pristine Cu(111), reaction Ru(EtCp)2 → Ru(EtCp)* + EtCp* (Ru(EtCp)2 = bis(ethylcyclopentadienyl)ruthenium) at a full inhibitor layer of octylphosphonic acid (bound by OctPO3H2 → PC8H18O3* + ½ H2; 5.4 per nm²), 1.48 nm² cell, gas at 10 Pa by transition-state theory on rev-vdW-DF2//r2SCAN+rVV10 (remark: not checked against measurements; a surface atom is drawn up, over an unknown barrier; from a constrained structure, not a true saddle; the inhibitors move aside, over an unknown barrier; with estimated vibrations) => decadic logarithm of the rate coefficient in s⁻¹ for reaction out of the adsorbed state at 250 °C -73.8
amorphous SiO2 film surface with an areal OH density of 4.1/nm², reaction O-[C5H10F3Si]* + MoO2Cl2 → O-MoOCl2(O[C5H10F3Si])* at a full inhibitor layer of (dimethylamino)dimethyl(3,3,3-trifluoropropyl)silane (bound by SiMe2(C2H4CF3)(NMe2) + H* → SiC5H10F3* + C2H7N; 2.1 per nm²), less one molecule per cell,, 1.45 nm² cell, gas at 10 Pa by transition-state theory on optB88-vdW//r2SCAN+rVV10 (remark: not checked against measurements; one patch of a glass that a learned potential made; the slab has a lower form; with estimated vibrations) => decadic logarithm of the rate coefficient in s⁻¹ for reaction out of the adsorbed state at 400 °C 0.5
bare W(110), reaction [C4H9S]* + MoCl5 → Cl* + [C4H9S]MoCl4 at a full inhibitor layer of butanethiol (bound by BuSH → C4H9S* + ½ H2; 6.1 per nm²), less one molecule per cell,, 1.48 nm² cell, gas at 10 Pa by transition-state theory on optB88-vdW//r2SCAN+rVV10 (remark: not checked against measurements; from a constrained structure, not a true saddle; the adsorbed precursor is ionized, so this holds only at about one per cell; the reference layer relaxed to a lower form; the top may be a constrained point on the way into the layer; with estimated vibrations) => decadic logarithm of the rate coefficient in s⁻¹ for reaction out of the adsorbed state at 400 °C 3.4
bare (110) face of NiAl, reaction Ru(dmbd)(CO)3 → C9H9O3Ru* + H* (by C-H scission; Ru(dmbd)(CO)3 = tricarbonyl(2,3-dimethylbutadiene)ruthenium), 0.92 nm² cell, gas at 10 Pa by transition-state theory on optB88-vdW//r2SCAN+rVV10 (remark: r2SCAN+rVV10 missed its lab check on sticking probabilities; other bonds change too; the adsorbed molecule has a nearly broken bond; with estimated vibrations) => decadic logarithm of the rate coefficient in s⁻¹ for reaction out of the adsorbed state at 250 °C 2.4